According to r2SCAN+rVV10, a (100)-oriented surface of ruthenium(IV) oxide (space group No. 12) (film 6.9 angstroms in thickness) has a density of states within about 0.2 eV of the Fermi energy of 0.635 states/eV per atom.
According to HSE06 hybrid DFT, a (10-11)-oriented slab of Sr4In2Ga (around 14 Å in thickness, indices relative to the ordered structure's axes) has a density of states within about 0.2 eV of the Fermi energy of 0.765 states/eV per atom.